RPBE//rev-vdW-DF2 predicts that the reaction Ti(N(CH3)2)3Cp(g) + 2 SiH2Cl2(g) → TiSi2(s) + CpH(g) + 3 CH3NCH2(g) + H2(g) + 4 HCl(g) (remark: this method missed its lab check, putting depositions too far uphill) has an electronic reaction energy of 5.91 eV, a reaction free energy with each gas at 1 bar (200 °C) of 1.34 eV, a reaction free energy with each gas at 1 bar (300 °C) of 0.51 eV and a reaction free energy with each gas at 1 bar (400 °C) of -0.33 eV. ωB97M-V/SMD//B3LYP-D4 gives the aqueous-phase F⁻ attack that cleaves the Si–N bond of the SiN_x model cluster Si(NH2)F2-N(SiH3)2 (microsolvated by 3 extra waters, 1 mol/L etchant, associative route) (remark: this method missed its lab check; probably overstates the barrier, as another protonated group would leave first; ωB97M-V's Si-N barriers are far below those from measured etch rates) a gas-phase electronic part of the Gibbs energy barrier at 25 °C of 63.9 kJ/mol, a continuum solvation part of the Gibbs energy barrier at 25 °C of 12.8 kJ/mol, a zero-point part of the Gibbs energy barrier at 25 °C of -10.0 kJ/mol, a thermal enthalpy part of the Gibbs energy barrier at 25 °C of -4.1 kJ/mol and an entropic (-TΔS) part of the Gibbs energy barrier at 25 °C of 9.1 kJ/mol. ωB97M-V//ωB97X-D3(BJ) predicts that gaseous Si(NMe2)3(OMe) (name: tris(dimethylamino)(methoxy)silane) has a change in the cation's energy on relaxing from the neutral's geometry of -0.61 eV. ωB97M-V/SMD//B3LYP-D4 gives aqueous-phase scission of the silicon–oxygen bond in Si(OSiH3)(OH)2-OSiH3 (a molecular model for SiO2) by HF (microsolvated by 4 extra waters, 1 mol/L etchant, associative route) (remark: this method missed its lab check) a gas-phase electronic part of the Gibbs energy barrier at 25 °C of -20.2 kJ/mol, a continuum solvation part of the Gibbs energy barrier at 25 °C of -1.0 kJ/mol, a zero-point part of the Gibbs energy barrier at 25 °C of 16.7 kJ/mol, a thermal enthalpy part of the Gibbs energy barrier at 25 °C of -5.7 kJ/mol and an entropic (-TΔS) part of the Gibbs energy barrier at 25 °C of 69.7 kJ/mol. HSE06 hybrid DFT gives O vacancy near the amorphous HfO2/amorphous InGaZnO4 interface (a-InGaZnO4 side, 6.3 Å from interface 1, local coordination 2 Ga + 1 In, Fermi level at the valence band maximum of a-InGaZnO4, O2 molecule reference) (remark: one site in one model; not converged with the cell's size; not checked against measurements) a formation energy (charge +1) of 2.05 eV. HSE06 on r2SCAN geometries gives an In atom (bonded to 6 O at 2.10 to 2.25 Å) in amorphous 5:1:6 indium-gallium-zinc oxide (quenched sample no. 1, free of defects) (remark: such values missed their lab check, which had only other elements; a learned potential made the glass) a quadrupole coupling C_Q of ¹¹⁵In of 91 MHz. HSE06 hybrid DFT predicts that the O self-interstitial next to the O self-interstitial (O_i–O_i) in cubic indium oxide (charge +1, spin 1/2, about C1 symmetry, nucleus: O with 1 O at 1.33 Å and 2 In at 2.20 to 2.31 Å, part of the defect and with the most spin) has a net p spin on the atom (in its PAW sphere) of 0.483 electrons. optB88-vdW//rev-vdW-DF2 predicts that the reaction CuI* + Zn* → ZnI* + Cu* on Cu(111) (remark: this method puts whole depositions too far uphill) has a reaction energy (each species adsorbed separately) of 0.18 eV. PBE0-D3(BJ) gives the gas-phase reaction Zn(C2H5)(dmap) → Zn(C2H5)(CH3) + CH3N(CH3)CH2CHO (dmap: 1-dimethylamino-2-propoxide) (remark: the same calculation in ωB97M-V missed its lab check on main-group barriers) an activation enthalpy at 298 K (one step) of 195.6 kJ/mol and an activation entropy at 298 K and 1 bar (one step) of 5 J/(mol K). LAK on r2SCAN geometries predicts that an In atom (neighbours O at 2.01, 2.03, 2.07 and 2.10 Å; nearest metal Ga at 3.30 Å; 4.75 Å from the defect) at an O vacancy holding one H (charge 0; as H on metal; the missing O was bonded to 2 In and 1 Ga; nearest metals Ga at 1.7 Å, In at 2.7 Å, Zn at 3.3 Å, Ga at 3.3 Å and In at 3.4 Å) in reduced-density amorphous InGaZnO4 (ρ = 4.75 g cm⁻³) (remark: a learned potential made the glass) has a net s spin on the atom (in its PAW sphere) of 0.002 electrons, a net p spin on the atom (in its PAW sphere) of 0.000 electrons and a net d spin on the atom (in its PAW sphere) of 0.000 electrons. r2SCAN meta-GGA predicts that a Si dangling bond (two O neighbors and one Si neighbor) near the interface between SiO2 and Si0.75Ge0.25(110) pseudomorphically strained to Si (1.4 Å into the amorphous SiO2 from interface 1, Fermi level at the VBM of Si0.75Ge0.25, against H2 molecules) (remark: one site in one model; not checked against measurements) has a formation energy from the H-passivated site (charge +1) of 1.44 eV, a formation energy from the H-passivated site (charge 0) of 1.48 eV and a formation energy from the H-passivated site (charge -1) of 2.45 eV. B2GP-PLYP-D3(BJ)//ωB97X-D3(BJ) predicts that gaseous MoCp(OH)2⁺ (singlet, cation of: (cyclopentadienyl)dihydroxomolybdenum) (remark: a ground state's spin is unsure) has an electronic energy of the triplet relative to the singlet of 0.20 eV. r2SCAN meta-GGA gives a Zn atom (bonded to 4 O; 3.84 Å from the defect) at an O vacancy holding one H (charge -1; as H on metal; the missing O was bonded to 2 Ga and 2 Zn; nearest metals Ga at 1.5 Å, Ga at 1.6 Å, Zn at 1.9 Å, Zn at 2.4 Å and Zn at 2.9 Å) in amorphous Ga-Zn-O with Ga:Zn = 1:1 (remark: such values missed their lab check; a learned potential made the glass; metals trap two of the electrons, and in HSE06 such forms are almost never as stable as charge +1) a quadrupole coupling C_Q of ⁶⁷Zn of -21.7 MHz and a field-gradient asymmetry η of 0.60. r2SCAN+rVV10 gives the reaction N-H* + MoO2Cl2 → N-MoO2Cl* + HCl at a full inhibitor layer of 2,2,6,6-tetramethyl-3,5-heptanedione (enol) (bound by Hthd + NH2* → C11H19O2* + NH3; 1.7 per nm²), less one molecule per cell, on a-Si3N4 with 4.3 NH2/nm² and 4.3 NH/nm² (1.16 nm² of surface per supercell) (remark: not checked against measurements; its edge-sharing tetrahedra may be unusually reactive; one patch of a glass that a learned potential made; the reference layer relaxed to a lower form; the slab has a lower form) a transition-state energy (relative to the separated reactants) of 0.00 eV, an activation barrier (from the adsorbed state) of 1.08 eV, a reaction energy (from the separated reactants to the adsorbed products) of -0.32 eV and a reaction energy (from the separated reactants to the separated products) of 0.09 eV. ωB97M-V//ωB97X-D3(BJ) gives gaseous Rh(OMe)3 (name: trimethoxorhodium) a change in the cation's energy on relaxing from the neutral's geometry of -0.53 eV and a change in the anion's energy on relaxing from the neutral's geometry of -1.23 eV. transition-state theory on rev-vdW-DF2//r2SCAN+rVV10 gives the reaction HfCl4 → HfCl3* + Cl* at a full inhibitor layer of C6H6 (bound by C6H6 → C6H6*; 2.5 per nm²), less one molecule per cell, on clean (0001) surface of ruthenium (lateral cell area 1.57 nm², under 10 Pa of gas) (remark: not checked against measurements; no saddle was found; the inhibitors move aside, over an unknown barrier; the product can fall back, so it assumes a further step that takes 1 s; the products lie above the transition state; with estimated vibrations) a log10 of the net rate per site in s⁻¹, ignoring competing reactions (150 °C) of -4.4, a log10 of the net rate per site in s⁻¹, ignoring competing reactions (250 °C) of -3.6 and a log10 of the net rate per site in s⁻¹, ignoring competing reactions (350 °C) of -3.0. transition-state theory on optB88-vdW//r2SCAN+rVV10 predicts that the reaction Hf(MeCp)2Me(OMe) → C14H19HfO* + H* (by C-H scission; Hf(MeCp)2Me(OMe) = methoxo(methyl)bis(methylcyclopentadienyl)hafnium) on clean (110) surface of tungsten (lateral cell area 1.13 nm², under 10 Pa of gas) (remark: r2SCAN+rVV10 missed its lab check on sticking probabilities; crowded by its periodic images; with estimated vibrations) has a log10 of the reverse rate constant in s⁻¹ (250 °C) of 4.5 and a log10 of the reaction probability per collision (250 °C) of 0.0. r2SCAN+rVV10 predicts that benzene adsorbed on hydroxylated α-Al2O3(0001), with 15.3 bridging OH per nm² (molecular adsorption, coverage 0.73 nm⁻²) (remark: not checked against measurements) has an adsorption energy (negative if bound) of -0.48 eV. ωB97M-V//ωB97X-D3(BJ) (ωB97X-V for some structures) gives the gas-phase reaction MoOF4 + Si(OH)2(OSiH3)2 → MoO(OSi(OH)(OSiH3)2)F3 + HF (second reactant: a molecular model of a geminal silanol; surface modeled: silica) a Eckart tunneling factor at the highest transition state (100 °C) of 1.4, a Eckart tunneling factor at the highest transition state (200 °C) of 1.3, a Eckart tunneling factor at the highest transition state (300 °C) of 1.2 and a Eckart tunneling factor at the highest transition state (400 °C) of 1.1. HSE06 hybrid DFT predicts that a vacant O site next to Na substituting for Mg (Va_O–Na_Mg) in rock salt magnesium oxide (minimum-energy configuration at every charge state) (remark: not checked against measurements) has a lowest principal value of the elastic dipole (positive if it expands the crystal) (charge +1, Fermi level at the valence band top) of 5.3 eV, a middle principal value of the elastic dipole (positive if it expands the crystal) (charge +1, Fermi level at the valence band top) of 10.0 eV and a highest principal value of the elastic dipole (positive if it expands the crystal) (charge +1, Fermi level at the valence band top) of 10.0 eV. r2SCAN on r2SCAN+rVV10 geometries predicts that a surface Ti atom (bonded to 5 N, and to C of the adsorbate; level with the adsorbate-free surface's top heavy atom) beside intact adsorbed CO on bare, unpassivated (100) TiN (surface coverage 0.86 nm⁻²) has a Bader charge of Ti (ground state) of 1.79 e and a Bader charge of Ti (with the core hole, counting its charge) of 1.43 e. r2SCAN on HSE06 geometries predicts that a Nb interstitial defect (Nb_i) in diamond cubic silicon (charge +1, spin 1, about C3v symmetry, nucleus: Si with 4 Si at 2.33 to 2.46 Å and 1 Nb at 2.44 Å, 2.44 Å from the atom with the most spin) (remark: sensitive to the k-mesh; rough, as it's sensitive to the k-mesh; the isotropic part lacks core polarization) has an isotropic ²⁹Si hyperfine coupling a of 12.0 MHz and an axial ²⁹Si hyperfine coupling b (A∥ = a + 2b) of 0.10 MHz. r2SCAN+rVV10 predicts that one W atom on free-standing intact monolayer h-BN under 2% biaxial tension (at its adsorption site) (remark: this method missed its lab check) has a distance from the sheet's mid-plane of 2.64 Å. scalar-relativistic MP2 predicts that the boron–tungsten neutral-atom pair in isolation (zero of energy at infinitely separated atoms, lowest electronic state obtained) (remark: not checked against measurements) has an interaction energy (0.15 Å apart) of 10802.3 eV, an interaction energy (0.2 Å apart) of 5943.1 eV, an interaction energy (0.25 Å apart) of 3612.3 eV, an interaction energy (0.3 Å apart) of 2356.7 eV, an interaction energy (0.35 Å apart) of 1598.8 eV and an interaction energy (0.4 Å apart) of 1110.9 eV. PBE0-D3(BJ)/SMD//B3LYP-D4 predicts that H3PO4-induced splitting of Si(OSiH3)2(OH)-OSiH3 (SiO2 model cluster) at its Si–O bond with H3O⁺ as co-reactant under aqueous conditions (3 more waters included explicitly, 1 mol dm⁻³ etchant with its components already associated, proceeds associatively) (remark: this method missed its lab check) has a Gibbs energy of the product complex relative to the separated reactants (25 °C) of 27.0 kJ/mol. r2SCAN meta-GGA gives a Zn atom (neighbours O at 1.94, 1.96, 1.96 and 2.14 Å; nearest metal Zn at 2.82 Å; 1.97 Å from the defect) at an O vacancy (charge +1; the missing O was bonded to 2 In and 2 Zn; nearest metals Zn at 2.0 Å, In at 2.3 Å, Zn at 2.5 Å, In at 2.9 Å and Zn at 3.3 Å) in amorphous In-Zn-O with In:Zn = 1:5 (remark: not checked against measurements; a learned potential made the glass; it may ionize in a larger cell; the isotropic part lacks core polarization; this form is never the stable one in HSE06) an isotropic ⁶⁷Zn hyperfine coupling of 50.3 MHz, a principal ⁶⁷Zn hyperfine value (smallest in size) of 47.0 MHz, a principal ⁶⁷Zn hyperfine value (middle in size) of 49.0 MHz and a principal ⁶⁷Zn hyperfine value (largest in size) of 55.0 MHz. RPBE//rev-vdW-DF2 gives CCCC(CF)O adspecies on the Al termination of CuAl2(001) (theta phase) (remark: the same calculation in rev-vdW-DF2 missed its lab check; the surface itself rearranges) a formation energy (against CH4(g), H2O(g), HF(g) and H2(g)) of 10.07 eV. r2SCAN on r2SCAN+rVV10 geometries gives a free-standing (001) slab of polar orthorhombic (Pca21) HfO2 with 6 cation layers (1×2 slab, polar c axis, OH⁻ and H⁺ adsorbed on the positive and negative faces respectively, 2 of each per 52 Å² cell) (remark: not checked against measurements; sensitive to the arrangement of H) a vacuum level at the polarization's positive face minus that at its negative face of 1.07 eV. r2SCAN+rVV10 gives a T-phase (P42/nmc) ZrO2 (101) film with 6 layers of metal ions and vacuum on both sides (indexed with a = 3.6 Å, b = 3.6 Å, c = 5.2 Å, no adsorbates, Sr-doped in the first cation layer, 1 Sr on Zr sites and 1 O vacancy per 45 Å² cell) (remark: not checked against measurements) a mean effective coordination number of Sr of 7.0, a mean bond length of Sr of 2.509 Å, a mean Bader charge of Sr of 1.63 e, a shortest distance from Sr to O vacancy of 4.05 Å and a mean change in the bond vectors far from the dopants of 0.02 Å. transition-state theory on ωB97M-V//r2SCAN+rVV10 with a CCSD(T) cluster correction predicts that the reaction O-SiCl3* + H2O → O-SiCl2(OH)* + HCl (co-reactant's ligand exchange; following O-H* + SiCl4 → O-SiCl3* + HCl; the grafted Si is bonded to one O of the surface) on α-cristobalite SiO2(101) with 4.9 single Si-OH groups per nm² (slab model with a 1.63 nm² lateral cell) (remark: r2SCAN+rVV10 missed its lab check on barriers; a higher saddle may lie on the way) has a log10 of the rate of crossing the barrier in s⁻¹ (from the gas at 1 Torr, per free site, 100 °C) of -2.4, a log10 of the rate of crossing the barrier in s⁻¹ (from the gas at 1 Torr, per free site, 200 °C) of -1.8, a log10 of the rate of crossing the barrier in s⁻¹ (from the gas at 1 Torr, per free site, 300 °C) of -1.5, a log10 of the rate of crossing the barrier in s⁻¹ (from the gas at 1 Torr, per free site, 400 °C) of -1.2, a log10 of the rate constant of crossing the barrier in s⁻¹ (from the adsorbed state, 100 °C) of 0.2 and a log10 of the rate constant of crossing the barrier in s⁻¹ (from the adsorbed state, 200 °C) of 2.5. r2SCAN meta-GGA predicts that a Ga atom (bonded to 4 O; to 5 O without the defect; 2.28 Å from the defect) at an O vacancy (charge +2; the missing O was bonded to 1 In, 1 Ga and 2 Zn; nearest metals Zn at 1.7 Å, Zn at 2.1 Å, Ga at 2.3 Å, In at 2.7 Å and Zn at 3.1 Å) in amorphous In-Ga-Zn oxide (In:Ga:Zn = 1:1:4) (remark: not checked against measurements; a learned potential made the glass; without the cell's charged background, about 0.2 eV higher per unit of positive charge; with the core hole its sign may differ) has an initial-state Ga 1s binding-energy shift (relative to its element's mean in the defect-free film) of 0.41 eV and an initial-state Ga 1s binding-energy shift (relative to the same atom without the defect) of 0.55 eV. r2SCAN meta-GGA gives an N dangling bond (backed by three Ga) with added H near the interface of Al2SiO5 on GaN(0001) (1.2 Å into the GaN from interface 2, the N face, (000-1), of GaN against Al2SiO5) (remark: one site in one model; a lower structure may be missing; not checked against measurements) a binding energy (positive if bound) relative to interstitial H 5.1 Å into the GaN (Fermi level at the VBM of GaN) of 2.41 eV, a binding energy (positive if bound) relative to interstitial H 5.1 Å into the GaN (Fermi level at mid-gap of GaN) of 3.25 eV and a binding energy (positive if bound) relative to interstitial H 5.1 Å into the GaN (Fermi level at the CBM of GaN) of 2.86 eV.